Computed values

Within hybrid DFT (HSE06), Sc₂Sn₃Se₃Te₃ (C2/m) (remark: doubtful: the gap is so narrow that the bands may be crossed or inverted) is found to have a computed band gap of 0.13 eV.

Within HSE06+D3, Sn₆H₁₆O₄P₂ (P-1) ((100) plane strained biaxially by +0.75%) is found to have a computed band gap of 3.59 eV.

Within DFT (PBEsol), Nb₂TiZr₃Ge₄ (Amm2) (under +2.25% shear between [001] and [010]) is found to have a computed band gap of 0.00 eV.

LiFe2B2 (I4/mmm) (on the lattice of MgFe2B2) was studied in DFT (LDA), where its computed band gap equals 0.00 eV.

Ta2Zr2S6TeSe (Cm) was studied in hybrid DFT (HSE06), where its computed band gap equals 0.00 eV.

ZrO2 (P42/nmc) was studied in DFT (PBEsol), where its computed band gap equals 4.00 eV. Experimentally, it has a band gap of 5.8 eV (tetragonal).

Within hybrid DFT (HSE06), SiGe₅ (P2₁/m) is found to have a computed band gap of 0.91 eV.

Within DFT (PBEsol), Mg2Zn3S5 (Imm2) (+1% uniaxial strain along [010]) is found to have a computed band gap of 2.41 eV.

Within DFT (PBEsol), Nb2GaC (R3m) is found to have a computed band gap of 0.00 eV.

GaInAg₂Au₈ (C2/m) (Immm ordering) was studied in hybrid DFT (HSE06), where its computed band gap equals 0.00 eV.

Cu₃CdPd (C2/c) was studied in HSE12, where its computed band gap equals 0.00 eV.

scheelite WSrO₄ (under +1.5% shear between [001] and [100]) was studied in DFT (r2SCAN), where its computed band gap equals 4.84 eV.